Simulation summary

TaCl5 + CH3CH(CH3)OH → Ta(CH3CH(CH3)O)Cl4 + HCl (protonolysis, gas phase) / r²SCAN-D4//ωB97X-D3(BJ) (remark: the same calculation in ωB97M-V missed its lab check on transition metals' reaction enthalpies) / enthalpy of reaction at 298 K: -39.7 kJ/mol
bare Mo(110), reaction Ru(tmm)(CO)3 → C7H5O3Ru* + H* (by C-H scission; Ru(tmm)(CO)3 = tricarbonyl(trimethylenemethane)ruthenium) at a full inhibitor layer of ethanol (bound by EtOH → C2H5O* + ½ H2; 5.9 per nm²), less one molecule per cell,, 1.54 nm² cell / rev-vdW-DF2//r²SCAN+rVV10 (remark: not checked against measurements; the inhibitors move aside, over an unknown barrier; the reference layer relaxed to a lower form) / final-state energy with products adsorbed, relative to reactants at infinite separation: -0.20 eV
reaction Rh(hfac)* + O* → Rh* + CF3C(O)2CHC(CF3)O* on Rh(111), hfac: hexafluoroacetylacetonate / harmonic transition-state theory on optB88-vdW//rev-vdW-DF2 (remark: the same calculation in rev-vdW-DF2 missed its lab check on barriers; the saddle is only one stage's, and another may be higher; DFT didn't follow the whole path) / 200 °C forward rate constant per site at unit coverages, log10(k/s⁻¹): -3.0 / 300 °C forward rate constant per site at unit coverages, log10(k/s⁻¹): -0.2 / 400 °C forward rate constant per site at unit coverages, log10(k/s⁻¹): 1.7 / log10 of the site-normalized backward rate constant in s⁻¹ at unit coverages, 300 °C: 8.8
La2Si2O7 in the amorphous state, reaction La-O + HF → La-F + H-O of one molecule with one La-O bond, attack on the La of one LaO7 unit, at a 2.36 Å bond selected for a low-lying TS and product, leaving O shared by 3 La at 109° and 110° to that bond / PBE0-D3(BJ) on r²SCAN+rVV10 geometries (remark: the same calculation in r2SCAN+rVV10 missed its lab check on reaction energies; a learned potential made the glass; other bonds change too; the search is unsure in glasses with a metal; the molecule falls apart with no barrier; the attacked bond doesn't fully break) / energy of reaction from the separated gas molecule and glass, negative when energetically favored: -2.46 eV